[harmonic transition-state theory on optB88-vdW//rev-vdW-DF2] reaction Ru(C2H5)Cp(CO)2* → RuCp(CO)2* + C2H5* on Ru(0001) precovered with 7.5 H per nm², slab area 1.59 × 10⁻¹⁴ cm² per cell (remark: the same calculation in rev-vdW-DF2 missed its lab check on clean surfaces' barriers; may be too fast, as any rise to the separated fragments isn't counted): log10 of the forward rate constant in s⁻¹ (200 °C) = 6.9, log10 of the forward rate constant in s⁻¹ (300 °C) = 8.0, log10 of the forward rate constant in s⁻¹ (400 °C) = 8.7, log10 of the reaction probability per collision from the gas (300 °C, if the layer doesn't block it) = 0.0
[harmonic transition-state theory on RPBE//rev-vdW-DF2] *CH3CH2C(O)CCCHCHCH → *CH3CH2C(O)CCCHCHC + *H over Mo(321): log10 of the forward rate constant in s⁻¹ (200 °C) = 8.0, log10 of the forward rate constant in s⁻¹ (300 °C) = 8.8, log10 of the forward rate constant in s⁻¹ (400 °C) = 9.4, log10 of the backward rate constant in s⁻¹ (300 °C, per site at unit coverages) = 3.0
[harmonic transition-state theory on rev-vdW-DF2] C2H5* → CH3* + CH2* on Ir(111) (remark: this method missed its lab check on barriers): log10 of the forward rate constant in s⁻¹ (200 °C) = -1.2, log10 of the forward rate constant in s⁻¹ (300 °C) = 1.3, log10 of the forward rate constant in s⁻¹ (400 °C) = 3.1, log10 of the backward rate constant in s⁻¹ (300 °C, per site at unit coverages) = 1.0
[harmonic transition-state theory on rev-vdW-DF2] reaction of adsorbed RhF5 with adsorbed AlH3F to form adsorbed RhHF5 and AlH2F on Rh(111) (remark: this method missed its lab check on barriers; a much lower path may exist; only an estimate, as no saddle converged; further bonds break past the saddle): log10 of the forward rate constant in s⁻¹ (200 °C, per site at unit coverages) = -9.4, log10 of the forward rate constant in s⁻¹ (300 °C, per site at unit coverages) = -5.5, log10 of the forward rate constant in s⁻¹ (400 °C, per site at unit coverages) = -2.7